Computed values

LDA run on MnNi2Cu (Cmmm), -0.5% uniaxial strain along [100] finished: longest Mn bond length in the first coordination shell = 2.477 Å, average Poisson strain = 0.142 %
PBEsol run on Fe3MnNi4 (P2/m, No. 10), (001) in-plane biaxial strain of +1.5% finished: longest Mn bond length in the first coordination shell = 2.522 Å, ε⊥ (normal to the (001) plane) = -0.641 %
PBE run on CoFeMnPd (Amm2, No. 38), (001) in-plane biaxial strain of +3% finished: longest Mn bond length in the first coordination shell = 3.244 Å, ε⊥ (normal to the (001) plane) = -2.453 %
LDA run on Ge2MnNi2 (Cmcm, No. 63), (100) in-plane biaxial strain of -3% (remark: doubtful) finished: longest Mn bond length in the first coordination shell = 2.708 Å, ε⊥ (normal to the (100) plane) = 2.870 %
PBE run on CuIrMn2 (Pmmm, No. 47), +1.2% [100] uniaxial strain finished: longest Mn bond length in the first coordination shell = 2.757 Å, average Poisson strain = -0.262 %
PBE run on Mn3Ni3Sn2 (Pm, No. 6), -2.4% [100] uniaxial strain finished: longest Mn bond length in the first coordination shell = 2.971 Å, average Poisson strain = 0.702 %
PBEsol run on Fe2Mn (C2/m, No. 12), (010) in-plane biaxial strain of -1.6% finished: longest Mn bond length in the first coordination shell = 2.456 Å, ε⊥ (normal to the (010) plane) = 1.479 %
PBE run on Mn4Se3Te (Pmm2), -1.2% uniaxial strain along [100] finished: longest Mn bond length in the first coordination shell = 3.250 Å, average Poisson strain = 0.363 %
PBEsol run on Fe2Mn2Ni3Pt (Amm2, No. 38), +1% [100] uniaxial strain finished: longest Mn bond length in the first coordination shell = 2.661 Å, average Poisson strain = -0.220 %
PBE run on manganese metal (Fmmm, No. 69), at a pressure of 20 GPa finished: longest Mn bond length in the first coordination shell = 2.756 Å, relative change in volume ΔV/V0 = -8.480 %
PBEsol run on Ca3Mn2O7 (Cmcm), -2.4% biaxial strain in the (001) plane finished: longest Mn bond length in the first coordination shell = 1.882 Å, ε⊥ (normal to the (001) plane) = 1.814 %
PBEsol run on MnMo (Cmmm, No. 65), -1% [100] uniaxial strain finished: longest Mn bond length in the first coordination shell = 3.039 Å, average Poisson strain = 0.369 %
PBEsol run on MnSi2Ti (P21, No. 4), +1% [001] uniaxial strain finished: longest Mn bond length in the first coordination shell = 2.263 Å, average Poisson strain = -0.313 %
PBEsol run on Al4MnTe8Zn (C2, No. 5), (001) in-plane biaxial strain of +0.5% finished: longest Mn bond length in the first coordination shell = 2.677 Å, ε⊥ (normal to the (001) plane) = -0.446 %
PBE run on zeta-dimanganese nitride finished: longest Mn bond length in the first coordination shell = 1.961 Å
PBE run on Na2MnCl4 (Pbam), +1.5% uniaxial strain along [001] finished: longest Mn bond length in the first coordination shell = 2.618 Å, average Poisson strain = -0.462 %
PBEsol run on FeMnNi2 (Pmmm, No. 47), (001) in-plane biaxial strain of +1% finished: longest Mn bond length in the first coordination shell = 2.515 Å, ε⊥ (normal to the (001) plane) = -0.559 %
PBE run on F4MnNa (P21/c, No. 14), (001) in-plane biaxial strain of +2% finished: longest Mn bond length in the first coordination shell = 1.895 Å, ε⊥ (normal to the (001) plane) = -1.518 %
PBEsol run on IrMnNbNi (Pmm2, No. 25), +1% [100] uniaxial strain finished: longest Mn bond length in the first coordination shell = 2.757 Å, average Poisson strain = -0.234 %
PBE run on orthorhombic MnNiGe (Pnma), +3.6% uniaxial strain along [010] finished: longest Mn bond length in the first coordination shell = 3.241 Å
PBEsol run on CrGeMnP (Cm, No. 8), -3% [100] uniaxial strain (remark: doubtful) finished: longest Mn bond length in the first coordination shell = 2.483 Å, average Poisson strain = 0.740 %
PBEsol run on FeMnNi6 (Cmmm, No. 65), (001) in-plane biaxial strain of +1.5% finished: longest Mn bond length in the first coordination shell = 2.528 Å, ε⊥ (normal to the (001) plane) = -1.702 %
PBE run on CoMnNiPd (Pmmm, No. 47), (100) in-plane biaxial strain of -2% finished: longest Mn bond length in the first coordination shell = 2.626 Å, ε⊥ (normal to the (100) plane) = 2.667 %
PBEsol run on Cd2MnZnTe4 (Cm), +1% uniaxial strain along [100] finished: longest Mn bond length in the first coordination shell = 2.720 Å, average Poisson strain = -0.301 %
PBEsol run on MnFe2Pd4Ni5 (Pmm2), +2.4% biaxial strain in the (100) plane finished: longest Mn bond length in the first coordination shell = 2.830 Å, ε⊥ (normal to the (100) plane) = -2.826 %
PBEsol run on FeMnPdPt (Cmmm, No. 65), (001) in-plane biaxial strain of +1% finished: longest Mn bond length in the first coordination shell = 2.738 Å, ε⊥ (normal to the (001) plane) = -0.589 %
PBEsol run on FeMnNi (Imm2, No. 44) (remark: doubtful) finished: longest Mn bond length in the first coordination shell = 2.479 Å
PBE run on CuMnO12Ti2Y4 (P-1, No. 2), (001) in-plane biaxial strain of -3% finished: longest Mn bond length in the first coordination shell = 2.182 Å, ε⊥ (normal to the (001) plane) = 3.394 %
PBEsol run on MnNi (Amm2, No. 38), +1% [010] uniaxial strain finished: longest Mn bond length in the first coordination shell = 2.532 Å, average Poisson strain = -0.233 %
PBEsol run on β-manganese monoboride, (001) in-plane biaxial strain of +1.5% finished: longest Mn bond length in the first coordination shell = 2.185 Å, ε⊥ (normal to the (001) plane) = -0.848 %
PBE run on CrMnSi2 (P21, No. 4), +2% [010] uniaxial strain finished: longest Mn bond length in the first coordination shell = 2.846 Å, average Poisson strain = -0.464 %
PBEsol run on Fe2MnNi5Pt4 (Pmmm, No. 47), +1% [100] uniaxial strain finished: longest Mn bond length in the first coordination shell = 2.605 Å, average Poisson strain = -0.350 %